Simulation summary

crystal  system  theory  remark  result
Hf0.75Zr0.25O2 (polar orthorhombic Pca2₁) doped with Ga on 6.25% of the cation sublattice and charge-balanced by vacancies on 1.56% of O sites  stress-free, one quasi-random Hf23Zr7Ga2O63 cell, uniform polarization reversal with the polar and spacer layers swapping roles  HSE06 on r²SCAN+rVV10 geometries  the band's highest image may be no saddle; another path to the same state is lower  theoretical energy band gap (at the transition state) 5.08 eV
wurtzite-structure AlN containing 16.7 at.% calcium and 16.7 at.% zirconium relative to total cations  (0001) film at 0% biaxial strain, one quasi-random Al32Ca8Zr8N48 cell, lowest unconstrained path found for polarization reversal in 48 formula units  HSE06 on r²SCAN+rVV10 geometries  -  theoretical energy band gap (at the transition state) 3.03 eV
wurtzite-structure GaN containing 12.5 at.% strontium and 12.5 at.% tin relative to total cations  stress-free, one quasi-random Ga36Sr6Sn6N48 cell  r²SCAN+rVV10  the same calculation in HSE06 missed its lab check  theoretical energy band gap (counting any defect levels) 0.49 eV
ZrSSe (S-Zr-Se from the bottom) on SnS2 bilayer in AbC AbC stacking  sites lettered from the bottom, anions in capitals, strained to a common lattice  optB86b-vdW  not checked against measurements  theoretical energy band gap 0.43 eV
van der Waals bilayer of MoSSe in AbA BcB registry with the Se sides of its two Se-Mo-S layers facing each other  at +2% biaxial strain, sites lettered from the bottom, anions in capitals  rev-vdW-DF2  not checked against measurements  theoretical energy band gap 1.03 eV
rock salt-type AlN:Fe (8.33% of cations)  stress-free, one quasi-random Al44Fe4N48 cell  DFT-r2SCAN  the same calculation in HSE06 missed its lab check; an electronic state is unsure  theoretical energy band gap (counting any defect levels) 0.80 eV
Sr,W:HfO2, orthorhombic Pbcn, 6.25% Sr + 6.25% W on cation sites  stress-free, one quasi-random Hf28Sr2W2O64 cell  HSE06 on r²SCAN+rVV10 geometries  not checked against measurements  theoretical energy band gap (counting any defect levels) 4.38 eV
Y-doped monoclinic ZrO2 (P21/c) with Y on 12.5% of cation sites and charge-compensating vacancies on 3.12% of O sites  clamped to the polar phase's (001) plane at -2% biaxial strain, in its own lowest orientation, one quasi-random Zr28Y4O62 cell  DFT-r2SCAN  not checked against measurements  theoretical energy band gap (counting any defect levels) 4.07 eV
wurtzite-structure AlN containing 16.7 at.% gallium and 16.7 at.% gadolinium relative to total cations  stress-free, one quasi-random Al32Ga8Gd8N48 cell, uniform polarization reversal through the layered hexagonal structure  HSE06 on r²SCAN+rVV10 geometries  4f levels left out  theoretical energy band gap (at the transition state) 2.96 eV
layer-doped Pca21 ZrO2 (Al cation fraction 6.25%, adjacent cation planes parallel to the ab plane filled in succession, charge compensated by vacancies on 1.56% of the O sublattice)  stress-free, Zr30Al2O63 cell  r²SCAN+rVV10  not checked against measurements  theoretical energy band gap (counting any defect levels) 4.34 eV
polar orthorhombic (Pca21) Hf0.5Zr0.5O2 with Sr on 3.12% of the cation sites and compensating vacancies on 1.56% of the O sites  (111) film at +3% biaxial strain, one quasi-random Zr16Hf15SrO63 cell, uniform polarization reversal with oxygen crossing the cation planes, through Pbcm  HSE06 on r²SCAN+rVV10 geometries  -  theoretical energy band gap (at the transition state) 4.95 eV
(Y, V) co-doped monoclinic ZrO2 (P21/c) with 3.12% Y and 3.12% V on the cation sites  stress-free, one quasi-random Zr30YVO64 cell  r²SCAN+rVV10  not checked against measurements  theoretical energy band gap (counting any defect levels) 2.05 eV
polar orthorhombic (Pca21) HfO2 with Mg on 6.25% of the cation sites and compensating vacancies on 3.12% of the O sites  (001) film at -2% biaxial strain, one quasi-random Hf30Mg2O62 cell  HSE06 on r²SCAN+rVV10 geometries  not checked against measurements  theoretical energy band gap (counting any defect levels) 5.51 eV
tetragonal HfO2 in P42/nmc with Sr at 3.12% of the cation sites, compensating O vacancies at 1.56% and non-compensating O vacancies at 1.56% of the O sites  stress-free, one quasi-random Hf31SrO62 cell  DFT-r2SCAN  not checked against measurements; the tetragonal cell is distorted, and is tetragonal only on average  theoretical energy band gap (counting any defect levels) 1.95 eV
4-layer stack of WSi2N4 in AbBcBbA BcCaCcB CaAbAaC BcCaCcB stacking  sites lettered from the bottom, anions in capitals  r²SCAN+rVV10  not checked against measurements  theoretical energy band gap 1.98 eV
wurtzite AlN with Zn on 8.33% of the cation sites and Ti on 8.33% of the cation sites  (0001) film at 0% biaxial strain, one quasi-random Al40Zn4Ti4N48 cell, lowest unconstrained path found for polarization reversal in 48 formula units  HSE06 on r²SCAN+rVV10 geometries  -  theoretical energy band gap (at the transition state) 2.96 eV
HfSe2-supported ZrSSe layer (S-Zr-Se upward) in AbC BaC registry  sites lettered from the bottom, anions in capitals, strained to a common lattice  r²SCAN+rVV10  not checked against measurements  theoretical energy band gap 0.79 eV
tetragonal ZrO2:Sn (P42/nmc, Sn at 6.25% of cations)  clamped to the polar phase's (001) plane at 0% biaxial strain, in its own lowest orientation, one quasi-random Zr30Sn2O64 cell  r²SCAN+rVV10  not checked against measurements  theoretical energy band gap (counting any defect levels) 4.61 eV
(La, Ta) co-doped monoclinic Hf0.5Zr0.5O2 (P21/c) with 6.25% La and 6.25% Ta on the cation sites  clamped to the polar phase's (001) plane at +2% biaxial strain, in its own lowest orientation, one quasi-random Hf14Zr14La2Ta2O64 cell  r²SCAN+rVV10  not checked against measurements  theoretical energy band gap (counting any defect levels) 4.05 eV
La/V co-substituted rutile TiO2 (1 La and 1 V per 16 f.u., each replacing one Ti)  lowest arrangement found, stress-free, space group P1  DD-PBE0 on r²SCAN+rVV10 geometries  not checked against measurements; the rutile cell is partly reconstructed; the rutile cell can't hold a distortion that may lower it  theoretical energy band gap 3.01 eV
bilayer of α-In2Se3-type Ga2Te3 (fourfold side down) in AbBcA BcCaB stacking  sites lettered from the bottom, anions in capitals  optB86b-vdW  not checked against measurements; rough, as the gap is nearly or fully closed; a layer's own planes slip at some shifts, so it may keep its form only by symmetry; a negative gap means that bands overlap  theoretical energy band gap -0.06 eV
monoclinic (P21/c) HfO2 with Gd on 12.5% of the cation sites and F on 6.25% of the anion sites  stress-free, one quasi-random Hf28Gd4O60F4 cell  DFT-r2SCAN  not checked against measurements; 4f levels left out  theoretical energy band gap (counting any defect levels) 4.71 eV
a parallel bilayer of GaS in AbbA BccB stacking  under a vertical pressure of 1 GPa, sites lettered from the bottom, anions in capitals  HSE06 on r²SCAN+rVV10 geometries  not checked against measurements  theoretical energy band gap 2.76 eV
Pca2₁ Hf0.5Zr0.5O2:N (3.12% anion-site substitution, 1.56% of O sites vacant for charge compensation)  clamped to the polar phase's (001) plane at 0% biaxial strain, in its own lowest orientation, one quasi-random Hf16Zr16O61N2 cell  HSE06 on r²SCAN+rVV10 geometries  not checked against measurements  theoretical energy band gap (counting any defect levels) 4.65 eV